Simulation summary

[linear response in r2SCAN] Y2NbC2 (P-3m1), spin-orbit: if heavy: electron-phonon coupling λ = 0.39
[HSE06] orthorhombic ZnTaNbO₆ (No. 18): volume = 11.4 Å³/atom
[r2SCAN+U] NaCu2VO4 (I-42m): density = 4.46 g/cm³, energy above competing phases = 39 meV/atom
[r2SCAN] orthorhombic NaCoPdO₄ (No. 74), (110)-oriented surface, NM calculation: ionization energy = 5.05 eV
[DD-r2SCANH with spin-orbit coupling] hexagonal W₄Mo₃Te₆S₈ (No. 174): calculated band gap = 1.14 eV
[r2SCAN+rVV10, from the Fermi surface] cubic LiTe₃ (No. 229): mean plasma frequency = 7.12 eV
[r2SCAN+rVV10] trigonal Li₃YP₂ (No. 164): density = 2.97 g/cm³, energy above competing phases = -7 meV/atom, cohesive energy = 3.88 eV/atom
[r2SCAN+rVV10] monoclinic YBiO₄ (No. 15): density = 7.73 g/cm³, cohesive energy = 5.29 eV/atom
[r2SCAN] tetragonal Ta₂WAu₃ (No. 123): shear modulus = 67 GPa, Young's modulus = 182 GPa
[r2SCAN] cubic K₂WO₃(TeO₃) (No. 198), (100)-oriented surface (remark: perhaps lowered by a distortion): surface energy = 0.44 J/m2
[r2SCAN+DMFT at 600 K with no U on the anions, paramagnetic, at long wavelengths] tetragonal TaMoO₄ (No. 109), double counting: following, bands: r2scan, kelvin: 600, wavelength: 633: long-wave refractive index by DMFT = 2.61
[r2SCAN] rhombohedral Ta₂Zn₃Al₁₄Ge (No. 166): shear modulus = 35 GPa, Young's modulus = 94 GPa
[HSE06, on the structure from r2SCAN, of the electrons alone, at long wavelengths] monoclinic Cu₆Cr₃RhMo₄O₂₄ (No. 15): birefringence = 0.025, refractive index = 2.775
[r2SCAN+rVV10] tetragonal MgCd₂Sb₂ (No. 142): calculated band gap = 0.52 eV
[HSE06] monoclinic Ti₅WO₁₃ (No. 5): electronic permittivity = 5.81, lowest optical vibration at Γ = 32 cm⁻¹, highest vibration at Γ, with the longitudinal shift = 1010 cm⁻¹
[HSE06, on the structure from r2SCAN+rVV10] HgWAsPSe2 (P3m1): electronic permittivity in HSE06 = 13.46
[r2SCAN+rVV10] orthorhombic Ag₂SnTeS₂ (No. 44): bulk modulus = 52 GPa
[r2SCAN+rVV10] rhombohedral YInTe₂ (No. 166): net moment = 0.00 μB/atom
[r2SCAN] orthorhombic BaMn₂OTe₂ (No. 44): shear modulus = 21 GPa, Young's modulus = 54 GPa
[r2SCAN+rVV10] cubic Tl₂Mg₈Te₉ (No. 221): energy of formation = -0.85 eV/atom
[AMSET without the carriers' screening of phonons (r2SCAN's bands fitted to HSE06's, with spin-orbit coupling)] TlNbSe3 (P21/c), temperature: 600, bands: hse06, carriers: electrons, doping: 19: Seebeck coefficient with 10¹⁹ electrons per cm³ at 600 K by AMSET = -442 μV/K, peak power factor with electrons at 600 K by AMSET = 6.6 μW/(cm K²), peak power factor with electrons at 600 K by AMSET along the best axis = 17.9 μW/(cm K²), ratio of the best axis's peak power factor with electrons at 600 K by AMSET to the worst axis's at that doping = 46.3, peak figure of merit with electrons at 600 K for an assumed lattice = 0.32
[r2SCAN, from the optical spectrum] orthorhombic Cu₂In₆O₅Br₅ (No. 63): plasma energy of the free electrons = 2.24 eV
[r2SCAN] trigonal actinium oxide (Ac₂O₃) (No. 164), temperature: 300: lattice thermal conductivity along c at 300 K by the Boltzmann equation in r2SCAN = 3.37 W/(m K)
[r2SCAN+rVV10] Sr4PdH3O3 (I4mm): net moment = 0.00 μB/atom